{"formula": "the gas-phase silylation Co(Me-amd)2 + SiH4 → Co(Me-amd)(SiH3) + HMe-amd", "case": "HMe-amd: N,N'-dimethylacetamidine, Me-amd: N,N'-dimethylacetamidinate", "xc": "transition-state theory with Eckart tunneling on ωB97M-V//ωB97X-D3(BJ)", "remark": "not checked against measurements", "base-10 logarithm of the high-pressure-limit probability of reaction per collision at 100 °C": -16.3, "base-10 logarithm of the high-pressure-limit probability of reaction per collision at 200 °C": -13.5, "base-10 logarithm of the high-pressure-limit probability of reaction per collision at 300 °C": -11.7, "base-10 logarithm of the high-pressure-limit probability of reaction per collision at 400 °C": -10.3}
{"formula": "the gas-phase silylation VOCl3 + SiHCl3 → VO(SiCl3)Cl2 + HCl", "xc": "transition-state theory with Eckart tunneling on ωB97M-V//ωB97X-D3(BJ)", "remark": "not checked against measurements", "base-10 logarithm of the high-pressure-limit probability of reaction per collision at 100 °C": -29.2, "base-10 logarithm of the high-pressure-limit probability of reaction per collision at 200 °C": -24.2, "base-10 logarithm of the high-pressure-limit probability of reaction per collision at 300 °C": -20.8, "base-10 logarithm of the high-pressure-limit probability of reaction per collision at 400 °C": -18.5}
{"formula": "gas-phase oxygen transfer NbCp(CO)3 + N2O → NbOCp(CO)3 + N2", "xc": "transition-state theory with Eckart tunneling on ωB97M-V//ωB97X-D3(BJ)", "remark": "this method missed its lab check on rates; overstated, as the saddle lies below the reactants; a far lower saddle may exist", "base-10 logarithm of the high-pressure-limit probability of reaction per collision at 100 °C": 0.0, "base-10 logarithm of the high-pressure-limit probability of reaction per collision at 200 °C": -0.1, "base-10 logarithm of the high-pressure-limit probability of reaction per collision at 300 °C": -0.4, "base-10 logarithm of the high-pressure-limit probability of reaction per collision at 400 °C": -0.7}
{"formula": "the gas-phase protolysis Al(CH3)ClF + HF → AlClF2 + CH4", "xc": "transition-state theory with Eckart tunneling on ωB97M-V//ωB97X-D3(BJ)", "remark": "this method missed its lab check on rates; overstated, as the saddle lies below the reactants", "base-10 logarithm of the high-pressure-limit probability of reaction per collision at 100 °C": -1.8, "base-10 logarithm of the high-pressure-limit probability of reaction per collision at 200 °C": -2.3, "base-10 logarithm of the high-pressure-limit probability of reaction per collision at 300 °C": -2.6, "base-10 logarithm of the high-pressure-limit probability of reaction per collision at 400 °C": -2.7}
{"formula": "gas-phase ligand exchange NbH3Cp2 + Zn(C2H5)2 → NbH2(C2H5)Cp2 + ZnH(C2H5)", "xc": "transition-state theory with Eckart tunneling on ωB97M-V//ωB97X-D3(BJ)", "remark": "not checked against measurements", "base-10 logarithm of the high-pressure-limit probability of reaction per collision at 100 °C": -25.2, "base-10 logarithm of the high-pressure-limit probability of reaction per collision at 200 °C": -21.2, "base-10 logarithm of the high-pressure-limit probability of reaction per collision at 300 °C": -18.5, "base-10 logarithm of the high-pressure-limit probability of reaction per collision at 400 °C": -16.6}
{"formula": "the gas-phase silylation Ta(N(CH3)2)5 + SiH2Cl2 → Ta(N(CH3)2)4(SiHCl2) + HN(CH3)2", "xc": "transition-state theory with Eckart tunneling on ωB97M-V//ωB97X-D3(BJ)", "remark": "not checked against measurements", "base-10 logarithm of the high-pressure-limit probability of reaction per collision at 100 °C": -18.5, "base-10 logarithm of the high-pressure-limit probability of reaction per collision at 200 °C": -16.1, "base-10 logarithm of the high-pressure-limit probability of reaction per collision at 300 °C": -14.5, "base-10 logarithm of the high-pressure-limit probability of reaction per collision at 400 °C": -13.3}